DFT results

FeTeS (space group Pmn21)
functional: r2SCAN
conduction-band density-of-states effective mass: 0.89 m₀
effective density of states in the conduction band at 300 K: 2.1e+19 per cm³
CB1–CB2 separation: 0.36 eV
hole mass: 0.81 m₀
hole density-of-states effective mass: 1.2 m₀
effective DOS N_v (T = 300 K): 3.5e+19 per cm³

orthorhombic GaSc2Y (space group Cmcm)
functional: r2SCAN
principal EFG component V_zz at the Y site: 2.54 ×10²¹ V/m²
EFG asymmetry parameter η at the Y site: 0.18
principal EFG component V_zz at the Sc site: -0.88 ×10²¹ V/m²
EFG asymmetry parameter η at the Sc site: 0.39
magnitude of the Sc quadrupole coupling constant: 4.66 MHz
highest-frequency Sc NQR line: 0.983 MHz

Ba2UPuO6 (space group I4/m)
functional: r2SCAN+U
⟨q_Bader⟩(Ba): 1.57 e
⟨q_Bader⟩(U): 2.75 e
⟨q_Bader⟩(Pu): 2.09 e
⟨q_Bader⟩(O): -1.33 e

monoclinic NiZnF4 (space group C2/c)
functional: r2SCAN+U
magnetization M: 0.00 Bohr magnetons per atom

trigonal TiBiSbO6 (space group P-31c)
functional: r2SCAN
ΔH_f: -2.09 eV per atom

triclinic (C12H14N2)Cl2 (space group P-1)
functional: r2SCAN+rVV10
average volume of carbon atoms by Bader partitioning: 9.8 Å^3
average volume of hydrogen atoms by Bader partitioning: 5.4 Å^3
average volume of nitrogen atoms by Bader partitioning: 13.3 Å^3
average volume of chlorine atoms by Bader partitioning: 34.8 Å^3

tetragonal PdGd2BaO5 (space group P4/mbm), 155Gd nuclear gamma resonance (NGR) spectrum
functional: r2SCAN
δ(Gd) relative to the SmPd3 source: 0.55 mm/s
signed quadrupole coupling constant (QCC) of Gd: 4.50 mm/s
principal EFG component V_zz at the Gd site: 10.2 ×10²¹ V/m²
EFG asymmetry parameter η at the Gd site: 0.12

orthorhombic AlInMgY (space group Pmmm)
functional: r2SCAN
remark: metallic, and in good metals electrons carry most of the heat
K/μ: 1.22
speed of sound (longitudinal): 5.27 km s⁻¹
shear wave velocity: 3.30 km s⁻¹
average sound velocity: 3.64 km s⁻¹
Debye temperature T_D: 384 K
minimum lattice contribution to the thermal conductivity: 0.83 W/m-K